We ran Boltzmann equation in r2SCAN on ZnIn$_{2}$GeN$_{4}$ (Pc) (temperature: 300, grain: 20) and found that its orientation-averaged phonon thermal conductivity at 300 K from r²SCAN Boltzmann transport calculations is 35.59 W/(m·K), its lattice thermal conductivity along the least conductive direction at 300 K (BTE, r2SCAN) is 31.62 W/(m·K), its anisotropy factor κ$_{lat}$(max)/κ$_{lat}$(min) at T = 300 K from the BTE with the r2SCAN meta-GGA is 1.25, its mean relative phonon linewidth at 300 K (BTE, r2SCAN) is 0.42 %, its proportion of κ$_{L}$ due to wave-like phonon tunnelling at 300 K (Boltzmann equation, r2SCAN) is 0.31 % and its isotropically averaged lattice contribution to the thermal conductivity for a crystallite size of 20 nm at 300 K (DFT, r2SCAN) is 4.97 W/(m·K).
We ran Boltzmann equation in r2SCAN on monoclinic lanthanum orthovanadate (temperature: 300) and found that its orientation-averaged phonon thermal conductivity at 300 K from r²SCAN Boltzmann transport calculations is 2.20 W/(m·K), its lattice thermal conductivity along the least conductive direction at 300 K (BTE, r2SCAN) is 1.94 W/(m·K), its anisotropy factor κ$_{lat}$(max)/κ$_{lat}$(min) at T = 300 K from the BTE with the r2SCAN meta-GGA is 1.32, its mode-averaged phonon linewidth normalized by frequency at 300 K with the r2SCAN meta-GGA is 3.1 % and its proportion of κ$_{L}$ due to wave-like phonon tunnelling at 300 K (Boltzmann equation, r2SCAN) is 19.46 %.
We ran Boltzmann equation in r2SCAN on Ag$_{2}$GaBS$_{4}$ (I$\bar{4}$) and found that its orientation-averaged phonon thermal conductivity at 300 K from r²SCAN Boltzmann transport calculations is 0.91 W/(m·K), its lattice thermal conductivity along the least conductive direction at 300 K (BTE, r2SCAN) is 0.75 W/(m·K), its anisotropy factor κ$_{lat}$(max)/κ$_{lat}$(min) at T = 300 K from the BTE with the r2SCAN meta-GGA is 1.32, its mean relative phonon linewidth at 300 K (BTE, r2SCAN) is 3.60 % and its proportion of κ$_{L}$ due to wave-like phonon tunnelling at 300 K (Boltzmann equation, r2SCAN) is 15.29 %.
We ran Boltzmann equation in r2SCAN on Sc2O2Se (P-3m1) (temperature: 300) and found that its orientation-averaged phonon thermal conductivity at 300 K from r²SCAN Boltzmann transport calculations is 12.11 W/(m·K), its lattice thermal conductivity along the least conductive direction at 300 K (BTE, r2SCAN) is 10.92 W/(m·K), its anisotropy factor κ$_{lat}$(max)/κ$_{lat}$(min) at T = 300 K from the BTE with the r2SCAN meta-GGA is 1.16, its mode-averaged phonon linewidth normalized by frequency at 300 K with the r2SCAN meta-GGA is 1.5 % and its proportion of κ$_{L}$ due to wave-like phonon tunnelling at 300 K (Boltzmann equation, r2SCAN) is 1.31 %.
When Sr$_{3}$AlO$_{4}$F (I4/mcm) is calculated with Boltzmann equation in r2SCAN, the orientation-averaged phonon thermal conductivity at 300 K from r²SCAN Boltzmann transport calculations is 1.87 W/(m·K), the lattice thermal conductivity along the least conductive direction at 300 K (BTE, r2SCAN) is 1.77 W/(m·K), the anisotropy factor κ$_{lat}$(max)/κ$_{lat}$(min) at T = 300 K from the BTE with the r2SCAN meta-GGA is 1.09, the mean relative phonon linewidth at 300 K (BTE, r2SCAN) is 5.56 % and the proportion of κ$_{L}$ due to wave-like phonon tunnelling at 300 K (Boltzmann equation, r2SCAN) is 25.77 %.
We ran Boltzmann equation in r2SCAN+rVV10 on ordered Mg$_{0.2}$Zn$_{0.8}$Te (I$\bar{4}$) (temperature: 300) and found that its orientation-averaged phonon thermal conductivity at 300 K from r²SCAN Boltzmann transport calculations is 14.58 W/(m·K), its lattice thermal conductivity along the least conductive direction at 300 K (BTE, r2SCAN) is 14.19 W/(m·K), its anisotropy factor κ$_{lat}$(max)/κ$_{lat}$(min) at T = 300 K from the BTE with the r2SCAN meta-GGA is 1.04, its mean relative phonon linewidth at 300 K (BTE, r2SCAN) is 1.05 % and its proportion of κ$_{L}$ due to wave-like phonon tunnelling at 300 K (Boltzmann equation, r2SCAN) is 0.83 %.
When Mg$_{2}$HgZn$_{2}$Se$_{5}$ (C2) (temperature: 300, grain: 20) is calculated with Boltzmann equation in r2SCAN, the orientation-averaged phonon thermal conductivity at 300 K from r²SCAN Boltzmann transport calculations is 2.52 W/(m·K), the lattice thermal conductivity along the least conductive direction at 300 K (BTE, r2SCAN) is 2.29 W/(m·K), the anisotropy factor κ$_{lat}$(max)/κ$_{lat}$(min) at T = 300 K from the BTE with the r2SCAN meta-GGA is 1.21, the mean relative phonon linewidth at 300 K (BTE, r2SCAN) is 1.72 %, the proportion of κ$_{L}$ due to wave-like phonon tunnelling at 300 K (Boltzmann equation, r2SCAN) is 4.17 % and the isotropically averaged lattice contribution to the thermal conductivity for a crystallite size of 20 nm at 300 K (DFT, r2SCAN) is 0.86 W/(m·K).
When ordered ZnSe$_{0.8}$S$_{0.2}$ (I$\bar{4}$) (temperature: 300) is calculated with Boltzmann equation in r2SCAN, the orientation-averaged phonon thermal conductivity at 300 K from r²SCAN Boltzmann transport calculations is 15.84 W/(m·K), the lattice thermal conductivity along the least conductive direction at 300 K (BTE, r2SCAN) is 15.32 W/(m·K), the anisotropy factor κ$_{lat}$(max)/κ$_{lat}$(min) at T = 300 K from the BTE with the r2SCAN meta-GGA is 1.05, the mean relative phonon linewidth at 300 K (BTE, r2SCAN) is 1.16 % and the proportion of κ$_{L}$ due to wave-like phonon tunnelling at 300 K (Boltzmann equation, r2SCAN) is 1.01 %.
When Ge$_{2}$Te$_{3}$ (R$\bar{3}$) (temperature: 300) is calculated with Boltzmann equation in r2SCAN+rVV10 (remark: relaxed again to a volume 8% larger than its try's), the orientation-averaged phonon thermal conductivity at 300 K from r²SCAN Boltzmann transport calculations is 0.52 W/(m·K), the r2SCAN+vdW average phonon linewidth-to-frequency ratio at 300 K is 3.6 % and the proportion of κ$_{L}$ due to wave-like phonon tunnelling at 300 K (Boltzmann equation, r2SCAN) is 19.44 %.
We ran Boltzmann equation in r2SCAN on HfZr$_{2}$N$_{4}$ (Pnma) (temperature: 300) and found that its orientation-averaged phonon thermal conductivity at 300 K from r²SCAN Boltzmann transport calculations is 8.80 W/(m·K), its lowest directional κ$_{L}$ at 300 K (r2SCAN) is 5.60 W/(m·K), its anisotropy factor κ$_{lat}$(max)/κ$_{lat}$(min) at T = 300 K from the BTE with the r2SCAN meta-GGA is 2.61, its mean relative phonon linewidth at 300 K (BTE, r2SCAN) is 1.92 % and its proportion of κ$_{L}$ due to wave-like phonon tunnelling at 300 K (Boltzmann equation, r2SCAN) is 7.52 %.
When ScInTe$_{3}$ (R3m) (temperature: 300) is calculated with Boltzmann equation in r2SCAN+rVV10, the orientation-averaged phonon thermal conductivity at 300 K from r²SCAN Boltzmann transport calculations is 4.27 W/(m·K), the lattice thermal conductivity along the least conductive direction at 300 K (BTE, r2SCAN) is 1.38 W/(m·K), the anisotropy factor κ$_{lat}$(max)/κ$_{lat}$(min) at T = 300 K from the BTE with the r2SCAN meta-GGA is 4.14, the mean relative phonon linewidth at 300 K (BTE, r2SCAN) is 1.22 % and the proportion of κ$_{L}$ due to wave-like phonon tunnelling at 300 K (Boltzmann equation, r2SCAN) is 0.94 %.
We ran Boltzmann equation in r2SCAN+rVV10 on ordered Cd$_{0.8}$Zn$_{0.2}$Se (I$\bar{4}$) (temperature: 300) and found that its orientation-averaged phonon thermal conductivity at 300 K from r²SCAN Boltzmann transport calculations is 4.64 W/(m·K), its lattice thermal conductivity along the least conductive direction at 300 K (BTE, r2SCAN) is 4.07 W/(m·K), its anisotropy factor κ$_{lat}$(max)/κ$_{lat}$(min) at T = 300 K from the BTE with the r2SCAN meta-GGA is 1.21, its mean relative phonon linewidth at 300 K (BTE, r2SCAN) is 2.41 % and its proportion of κ$_{L}$ due to wave-like phonon tunnelling at 300 K (Boltzmann equation, r2SCAN) is 2.75 %.
When FeB2 (Pnma) (temperature: 300, grain: 100) is calculated with Boltzmann equation in r2SCAN, the orientation-averaged phonon thermal conductivity at 300 K from r²SCAN Boltzmann transport calculations is 53.06 W/(m·K), the lattice thermal conductivity along the least conductive direction at 300 K (BTE, r2SCAN) is 50.56 W/(m·K), the anisotropy factor κ$_{lat}$(max)/κ$_{lat}$(min) at T = 300 K from the BTE with the r2SCAN meta-GGA is 1.13, the mean relative phonon linewidth at 300 K (BTE, r2SCAN) is 0.41 %, the proportion of κ$_{L}$ due to wave-like phonon tunnelling at 300 K (Boltzmann equation, r2SCAN) is 0.40 % and the isotropically averaged lattice contribution to the thermal conductivity at 300 K for a crystallite size of 100 nm (Boltzmann equation, r2SCAN functional) is 27.28 W/(m·K).
When Al$_{5}$Sb$_{3}$Te$_{3}$ (Cm) (temperature: 300) is calculated with Boltzmann equation in r2SCAN, the orientation-averaged phonon thermal conductivity at 300 K from r²SCAN Boltzmann transport calculations is 7.72 W/(m·K), the lowest directional κ$_{L}$ at 300 K (r2SCAN) is 4.39 W/(m·K), the anisotropy factor κ$_{lat}$(max)/κ$_{lat}$(min) at T = 300 K from the BTE with the r2SCAN meta-GGA is 2.73, the mean relative phonon linewidth at 300 K (BTE, r2SCAN) is 0.50 % and the proportion of κ$_{L}$ due to wave-like phonon tunnelling at 300 K (Boltzmann equation, r2SCAN) is 0.65 %.
We ran Boltzmann equation in r2SCAN on Cu$_{2}$MgSiSe$_{2}$S$_{2}$ (Pmn2$_{1}$) (temperature: 300) and found that its orientation-averaged phonon thermal conductivity at 300 K from r²SCAN Boltzmann transport calculations is 4.00 W/(m·K), its lattice thermal conductivity along the least conductive direction at 300 K (BTE, r2SCAN) is 3.26 W/(m·K), its anisotropy factor κ$_{lat}$(max)/κ$_{lat}$(min) at T = 300 K from the BTE with the r2SCAN meta-GGA is 1.45, its mean relative phonon linewidth at 300 K (BTE, r2SCAN) is 2.75 % and its proportion of κ$_{L}$ due to wave-like phonon tunnelling at 300 K (Boltzmann equation, r2SCAN) is 4.01 %.
When ZrGe$_{2}$O$_{6}$ (P$\bar{3}$1m) (temperature: 300, grain: 1) is calculated with Boltzmann equation in r2SCAN, the orientation-averaged phonon thermal conductivity at 300 K from r²SCAN Boltzmann transport calculations is 17.13 W/(m·K), the lattice thermal conductivity along the least conductive direction at 300 K (BTE, r2SCAN) is 15.90 W/(m·K), the anisotropy factor κ$_{lat}$(max)/κ$_{lat}$(min) at T = 300 K from the BTE with the r2SCAN meta-GGA is 1.12, the mean relative phonon linewidth at 300 K (BTE, r2SCAN) is 1.20 %, the proportion of κ$_{L}$ due to wave-like phonon tunnelling at 300 K (Boltzmann equation, r2SCAN) is 2.57 % and the isotropically averaged lattice contribution to the thermal conductivity at 300 K for a crystallite size of 1 nm (Boltzmann equation, r2SCAN functional) is 1.65 W/(m·K).
When Si$_{2}$Te (Cmcm) is calculated with Boltzmann equation in r2SCAN+D4 (remark: without scattering by electrons), the orientation-averaged phonon thermal conductivity at 300 K from r²SCAN Boltzmann transport calculations is 15.61 W/(m·K), the lattice thermal conductivity along the least conductive direction at 300 K (BTE, r2SCAN) is 1.15 W/(m·K) and the lattice thermal conductivity anisotropy κ$_{max}$/κ$_{min}$ at 300 K (dispersion-corrected r2SCAN) is 23.1.
We ran Boltzmann equation in r2SCAN on CaNb$_{2}$O$_{4}$ (Pbcm) (temperature: 300) and found that its orientation-averaged phonon thermal conductivity at 300 K from r²SCAN Boltzmann transport calculations is 16.87 W/(m·K), its lowest directional κ$_{L}$ at 300 K (r2SCAN) is 4.96 W/(m·K), its anisotropy factor κ$_{lat}$(max)/κ$_{lat}$(min) at T = 300 K from the BTE with the r2SCAN meta-GGA is 4.78, its mean relative phonon linewidth at 300 K (BTE, r2SCAN) is 0.63 % and its proportion of κ$_{L}$ due to wave-like phonon tunnelling at 300 K (Boltzmann equation, r2SCAN) is 2.25 %.
We ran Boltzmann equation in r2SCAN on TiMoN$_{2}$ (P6$_{3}$/mmc) (temperature: 300, grain: 20) (remark: without scattering by electrons; metallic, and in good metals electrons carry most of the heat; the lattice part leaves out scattering by electrons, so may be too high) and found that its orientation-averaged phonon thermal conductivity at 300 K from r²SCAN Boltzmann transport calculations is 7.12 W/(m·K), its lattice thermal conductivity along the least conductive direction at 300 K (BTE, r2SCAN) is 5.86 W/(m·K), its anisotropy factor κ$_{lat}$(max)/κ$_{lat}$(min) at T = 300 K from the BTE with the r2SCAN meta-GGA is 1.32 and its isotropically averaged lattice contribution to the thermal conductivity for a crystallite size of 20 nm at 300 K (DFT, r2SCAN) is 4.02 W/(m·K).
We ran Boltzmann equation in r2SCAN on AgCu2AsS4 (Pmn21) (temperature: 300) and found that its orientation-averaged phonon thermal conductivity at 300 K from r²SCAN Boltzmann transport calculations is 1.38 W/(m·K), its mean relative phonon linewidth at 300 K (BTE, r2SCAN) is 4.52 % and its proportion of κ$_{L}$ due to wave-like phonon tunnelling at 300 K (Boltzmann equation, r2SCAN) is 9.92 %.
When SrWN$_{3}$ (P2$_{1}$/c) (temperature: 300) is calculated with Boltzmann equation in r2SCAN, the orientation-averaged phonon thermal conductivity at 300 K from r²SCAN Boltzmann transport calculations is 3.41 W/(m·K), the lowest directional κ$_{L}$ at 300 K (r2SCAN) is 2.92 W/(m·K), the anisotropy factor κ$_{lat}$(max)/κ$_{lat}$(min) at T = 300 K from the BTE with the r2SCAN meta-GGA is 1.48, the mean relative phonon linewidth at 300 K (BTE, r2SCAN) is 2.06 % and the proportion of κ$_{L}$ due to wave-like phonon tunnelling at 300 K (Boltzmann equation, r2SCAN) is 7.36 %.
We ran Boltzmann equation in r2SCAN+rVV10 on ordered CdSe$_{0.2}$S$_{0.8}$ (I$\bar{4}$) (temperature: 300) and found that its orientation-averaged phonon thermal conductivity at 300 K from r²SCAN Boltzmann transport calculations is 7.85 W/(m·K), its lattice thermal conductivity along the least conductive direction at 300 K (BTE, r2SCAN) is 6.85 W/(m·K), its anisotropy factor κ$_{lat}$(max)/κ$_{lat}$(min) at T = 300 K from the BTE with the r2SCAN meta-GGA is 1.22, its mean relative phonon linewidth at 300 K (BTE, r2SCAN) is 1.43 % and its proportion of κ$_{L}$ due to wave-like phonon tunnelling at 300 K (Boltzmann equation, r2SCAN) is 1.70 %.
We ran Boltzmann equation in r2SCAN+rVV10 on half-Heusler titanium nickel stannide (temperature: 300, grain: 1) and found that its orientation-averaged phonon thermal conductivity at 300 K from r²SCAN Boltzmann transport calculations is 18.59 W/(m·K), its lattice thermal conductivity along the least conductive direction at 300 K (BTE, r2SCAN) is 18.59 W/(m·K), its anisotropy factor κ$_{lat}$(max)/κ$_{lat}$(min) at T = 300 K from the BTE with the r2SCAN meta-GGA is 1.00, its mean relative phonon linewidth at 300 K (BTE, r2SCAN) is 0.50 %, its proportion of κ$_{L}$ due to wave-like phonon tunnelling at 300 K (Boltzmann equation, r2SCAN) is 0.00 % and its isotropically averaged lattice contribution to the thermal conductivity at 300 K for a crystallite size of 1 nm (Boltzmann equation, r2SCAN functional) is 0.610 W/(m·K). In the lab, it shows a thermal conductivity of 9 W/(m K) (half-Heusler, 298 K, approximate value, without excess Ni).
When ordered Cd$_{0.8}$Zn$_{0.2}$Te (I$\bar{4}$) (temperature: 300) is calculated with Boltzmann equation in r2SCAN+rVV10, the orientation-averaged phonon thermal conductivity at 300 K from r²SCAN Boltzmann transport calculations is 4.12 W/(m·K), the lattice thermal conductivity along the least conductive direction at 300 K (BTE, r2SCAN) is 3.64 W/(m·K), the anisotropy factor κ$_{lat}$(max)/κ$_{lat}$(min) at T = 300 K from the BTE with the r2SCAN meta-GGA is 1.20, the mean relative phonon linewidth at 300 K (BTE, r2SCAN) is 2.14 % and the proportion of κ$_{L}$ due to wave-like phonon tunnelling at 300 K (Boltzmann equation, r2SCAN) is 2.80 %.
We ran Boltzmann equation in r2SCAN on Mg3SeS2 (C2/c) (temperature: 300) and found that its orientation-averaged phonon thermal conductivity at 300 K from r²SCAN Boltzmann transport calculations is 4.80 W/(m·K), its lattice thermal conductivity along the least conductive direction at 300 K (BTE, r2SCAN) is 4.50 W/(m·K), its anisotropy factor κ$_{lat}$(max)/κ$_{lat}$(min) at T = 300 K from the BTE with the r2SCAN meta-GGA is 1.20 and its mean relative phonon linewidth at 300 K (BTE, r2SCAN) is 2.20 %.
We ran Boltzmann equation in r2SCAN on Lu2UO6 (P321) (temperature: 300) and found that its orientation-averaged phonon thermal conductivity at 300 K from r²SCAN Boltzmann transport calculations is 4.01 W/(m·K), its lattice thermal conductivity along the least conductive direction at 300 K (BTE, r2SCAN) is 3.85 W/(m·K), its anisotropy factor κ$_{lat}$(max)/κ$_{lat}$(min) at T = 300 K from the BTE with the r2SCAN meta-GGA is 1.12, its mean relative phonon linewidth at 300 K (BTE, r2SCAN) is 1.75 % and its proportion of κ$_{L}$ due to wave-like phonon tunnelling at 300 K (Boltzmann equation, r2SCAN) is 9.44 %.
When AgGaAl$_{4}$S$_{8}$ (F$\bar{4}$3m) (temperature: 300) is calculated with Boltzmann equation in r2SCAN, the orientation-averaged phonon thermal conductivity at 300 K from r²SCAN Boltzmann transport calculations is 3.04 W/(m·K), the lowest directional κ$_{L}$ at 300 K (r2SCAN) is 3.04 W/(m·K), the κ$_{ph}$ anisotropy (most conductive over least conductive direction) at T = 300 K in r2SCAN is 1, the mode-averaged phonon linewidth normalized by frequency at 300 K with the r2SCAN meta-GGA is 2.2 % and the proportion of κ$_{L}$ due to wave-like phonon tunnelling at 300 K (Boltzmann equation, r2SCAN) is 11.57 %.
We ran Boltzmann equation in r2SCAN on CuInSiS4 (I-4) (temperature: 300) and found that its orientation-averaged phonon thermal conductivity at 300 K from r²SCAN Boltzmann transport calculations is 7.72 W/(m·K), its lattice thermal conductivity along the least conductive direction at 300 K (BTE, r2SCAN) is 6.80 W/(m·K), its anisotropy factor κ$_{lat}$(max)/κ$_{lat}$(min) at T = 300 K from the BTE with the r2SCAN meta-GGA is 1.40 and its mode-averaged phonon linewidth normalized by frequency at 300 K with the r2SCAN meta-GGA is 2.9 %.
We ran Boltzmann equation in r2SCAN on Sr$_{3}$Ga$_{2}$O$_{6}$ (Pbcn) (temperature: 300) and found that its orientation-averaged phonon thermal conductivity at 300 K from r²SCAN Boltzmann transport calculations is 1.28 W/(m·K), its lattice thermal conductivity along the least conductive direction at 300 K (BTE, r2SCAN) is 0.93 W/(m·K), its anisotropy factor κ$_{lat}$(max)/κ$_{lat}$(min) at T = 300 K from the BTE with the r2SCAN meta-GGA is 1.62 and its mode-averaged phonon linewidth normalized by frequency at 300 K with the r2SCAN meta-GGA is 6.5 %.
We ran Boltzmann equation in r2SCAN+rVV10 on Cu$_{2}$GaAlTe$_{4}$ (I$\bar{4}$) (temperature: 300) and found that its orientation-averaged phonon thermal conductivity at 300 K from r²SCAN Boltzmann transport calculations is 12.26 W/(m·K), its lattice thermal conductivity along the least conductive direction at 300 K (BTE, r2SCAN) is 12.08 W/(m·K), its anisotropy factor κ$_{lat}$(max)/κ$_{lat}$(min) at T = 300 K from the BTE with the r2SCAN meta-GGA is 1.02, its mean relative phonon linewidth at 300 K (BTE, r2SCAN) is 1.00 % and its proportion of κ$_{L}$ due to wave-like phonon tunnelling at 300 K (Boltzmann equation, r2SCAN) is 0.62 %.
When ordered SnTe$_{0.875}$Se$_{0.125}$ (R3m) (temperature: 300) is calculated with Boltzmann equation in r2SCAN (remark: without scattering by electrons), the orientation-averaged phonon thermal conductivity at 300 K from r²SCAN Boltzmann transport calculations is 1.25 W/(m·K), the lattice thermal conductivity along the least conductive direction at 300 K (BTE, r2SCAN) is 1.13 W/(m·K) and the anisotropy factor κ$_{lat}$(max)/κ$_{lat}$(min) at T = 300 K from the BTE with the r2SCAN meta-GGA is 1.16.
We ran Boltzmann equation in r2SCAN+rVV10 on MgBe$_{2}$Te$_{3}$ (Cmc2$_{1}$) (temperature: 300) and found that its orientation-averaged phonon thermal conductivity at 300 K from r²SCAN Boltzmann transport calculations is 16.99 W/(m·K), its lattice thermal conductivity along the least conductive direction at 300 K (BTE, r2SCAN) is 15.38 W/(m·K), its anisotropy factor κ$_{lat}$(max)/κ$_{lat}$(min) at T = 300 K from the BTE with the r2SCAN meta-GGA is 1.20, its mean relative phonon linewidth at 300 K (BTE, r2SCAN) is 0.51 % and its proportion of κ$_{L}$ due to wave-like phonon tunnelling at 300 K (Boltzmann equation, r2SCAN) is 0.45 %.